First-principles data

BaAg$_{2}$MnV$_{2}$O$_{8}$ (#147) / r²SCAN+U / magnetic moment: 0.36 Bohr magnetons per atom
SrReCl$_{6}$ (#148) / r²SCAN+rVV10 / magnetic moment: 0.00 Bohr magnetons per atom